First-principles data

Compound & Symmetry & Functional & Calculated band gap E$_{g}$ [eV] \\
\hline
Ba8Hf3Zr5O24 & R-3m & HSE06 & 4.85 \\